Simulation summary

Crystal; Case; Functional; Remark; ΔE‡ relative to the separated reactants [eV]; Barrier height measured from the adsorbed state [eV]
dried a-SiO₂ substrate with strained Si exposed at the surface and free OH at 1.4 groups/nm²; "reaction [C2H6N]* + Ru(tmm)(CO)3 → [C2H6N]Ru(tmm)(CO)2* + CO (Ru(tmm)(CO)3 = tricarbonyl(trimethylenemethane)ruthenium) at a full inhibitor layer of (dimethylamino)trimethylsilane (bound by SiMe3(NMe2) → SiC3H9* + C2H6N*; 0.7 per nm²), 1.45 nm² supercell"; r2SCAN+rVV10; "not checked against measurements; an unconfirmed saddle; one patch of a glass that a learned potential made; the slab has a lower form"; 1.55; 2.30